Compound, Symmetry, System, Method, Remark, Result
CaLaMg4Pt2, Amm2, -, r²SCAN, -, nearest neighbours (Mg–Pt) 2.73 Å; nearest neighbours (Ca–Pt) 3.00 Å; nearest neighbours (La–Pt) 3.02 Å
Ba2MgPd3Sb4, P-4m2, -, r²SCAN+rVV10, -, formation energy -0.88 eV/atom
BaZn2F7, Cmmm, -, r²SCAN, -, nearest neighbours (Zn–F) 1.96 Å; nearest neighbours (Ba–F) 2.72 Å
Li4BaN2, I4_1/amd, -, r²SCAN, -, formation energy -0.49 eV/atom
UGeSe, I4/mmm, -, r²SCAN, -, states at the Fermi level per eV per atom of its element (U 6d) 0.11; states at the Fermi level per eV per atom of its element (U 5f) 2.10; states at the Fermi level per eV per atom of its element (Ge 4s) 0.032; states at the Fermi level per eV per atom of its element (Ge 4p) 0.22; states at the Fermi level per eV per atom of its element (Se 4p) 0.12
Rb6Te2O9, C2/c, -, r²SCAN, -, gap slope with pressure 27.1 meV/GPa; calculated gap slope with log volume -0.82 eV; calculated least direct gap slope with log volume -0.82 eV; hydrostatic bulk modulus 30.3 GPa
Sr3HfTi2O9, P-3m1, -, r²SCAN, -, calculated least direct gap with spin-orbit coupling 2.89 eV
Tl4PbU3O12, Im-3m, -, HSE, -, calculated band gap 3.21 eV
CsTbTe4, P4/nbm, -, r²SCAN+rVV10, -, nearest neighbours (Te–Te) 2.80 Å; nearest neighbours (Tb–Te) 3.20 Å; nearest neighbours (Cs–Te) 3.90 Å
YFeCoB2, I-4m2, -, r²SCAN, -, absorption of a small sphere in water (400 to 700 nm) 18 μm²/μm³; absorption of a small sphere in water (700 to 1350 nm) 7.1 μm²/μm³
CaMg2Au2Zn2, R-3m, -, r²SCAN, "metallic, and in good metals electrons carry most of the heat", bulk over shear modulus 2.33; longitudinal sound speed 3.67 km/s; transverse sound speed 1.92 km/s; mean sound speed 2.14 km/s; Debye temperature 234 K; minimum lattice thermal conductivity 0.56 W/(m K)
La12Fe6In, Im-3, -, r²SCAN, -, field gradient Vzz (La) -9.59 ×10²¹ V/m²; field gradient's asymmetry (La) 0.68; quadrupole coupling size (La) 47.8 MHz; highest NQR line (La) 9.74 MHz; field gradient Vzz (Fe) -2.98 ×10²¹ V/m²; field gradient's asymmetry (Fe) 0.80
RbNaSrBr4, P2_1/m, -, r²SCAN+rVV10, -, mean electron effective mass 0.40 m_e
La8MgAl7O24, Pm-3m, -, r²SCAN, "metallic, and in good metals electrons carry most of the heat", bulk over shear modulus 1.81; longitudinal sound speed 7.37 km/s; transverse sound speed 4.16 km/s; mean sound speed 4.63 km/s; Debye temperature 619 K; minimum lattice thermal conductivity 1.8 W/(m K)
Ca2Rh3PdSn4, P-4m2, -, r²SCAN, -, unscreened plasma energy of free electrons 4.09 eV; least unscreened plasma energy over polarisations 3.14 eV; lowest plasmon 12.16 eV; plasmonic quality −ε1/ε2 at 633 nm 0.74; sunlight absorbed by an opaque piece 35 %; daylight through a 10 nm film 42 %
Ti5Bi4, I4/m, -, r²SCAN, -, density 8.28 g/cm³
Hf3Zr2TaN6, C2/m, -, r²SCAN, -, unscreened plasma energy of free electrons 7.02 eV; least unscreened plasma energy over polarisations 6.37 eV; lowest plasmon 3.69 eV; width of clear window above plasmon 0.00 eV; plasmonic quality −ε1/ε2 at 633 nm 4.0; sunlight absorbed by an opaque piece 13 %
Mn3P2, C2/m, -, r²SCAN, -, resistivity times mean free path along worst axis 36.8 ×10⁻¹⁶ Ω m²
BaAgNbSe4, P21/m, -, r²SCAN+rVV10, -, mean Bader charge (Ag) 0.31 e; mean Bader charge (Ba) 1.50 e; mean Bader charge (Nb) 1.68 e; mean Bader charge (Se) -0.87 e
Cu2RhTeO6, P-1, -, r²SCAN+U, -, formation energy -0.89 eV/atom
BaEuAg2Se2F2, P4mm, 151Eu Mössbauer spectrum, r²SCAN, -, isomer shift against EuF3 (Eu) -13.9 mm/s; quadrupole coupling (Eu) 10.25 mm/s; field gradient Vzz (Eu) 8.15 ×10²¹ V/m²; field gradient's asymmetry (Eu) 0.00
RhSnSb, P2_1/c, -, r²SCAN, -, calculated band gap 0.00 eV
ScNi6Sn6, P6/mmm, -, r²SCAN, -, quadrupole coupling size (Ni) 7.40 MHz; highest NQR line (Ni) 4.12 MHz
HfCo6Zn6, Immm, -, r²SCAN, -, mean Bader basin volume (Hf) 14.4 Å³; mean Bader basin volume (Co) 12.5 Å³; mean Bader basin volume (Zn) 13.3 Å³
beta-TiBr3, P6_3/mcm, -, r²SCAN+U+rVV10 shifted to the HSE06 gap, -, calculated onset above band gap 0.11 eV; onset of direct absorption at 10 per μm 3.66 eV; direct absorption at 589 nm 0.00 per μm; efficiency of an ideal solar cell 0.5 μm thick by direct absorption 6.9 %
Sc5Sn, Cmmm, -, r²SCAN, -, states at Fermi level with spin-orbit coupling 0.82 per eV per atom
C8H6N2O3, P2_1/c, -, HSE, -, calculated least direct gap 2.85 eV; calculated band gap with spin-orbit coupling 2.81 eV
LiFeSiO4, Pc, -, r²SCAN+U, -, mean spins with what they induce (Fe) 5 μB
NiRuGaAl, F-43m, -, r²SCAN, -, unscreened plasma energy of free electrons 4.94 eV; lowest plasmon 19.97 eV; sunlight absorbed by an opaque piece 45 %; daylight through a 10 nm film 29 %; mean interband ε2 from 800 to 2500 nm 26
LiY2Os, Fm-3m, -, r²SCAN, -, interband ε2 (0.5 eV) 14; interband ε2 (0.75 eV) 23; interband ε2 (1 eV) 35; interband ε2 (1.25 eV) 21; interband ε2 (1.5 eV) 12; interband ε2 (2 eV) 17
W4Ni2C, Fd-3m, -, r²SCAN, -, nearest neighbours (W–C) 2.12 Å; nearest neighbours (W–Ni) 2.43 Å
MoRh4Pt7, P-1, -, r²SCAN, -, formation energy -0.13 eV/atom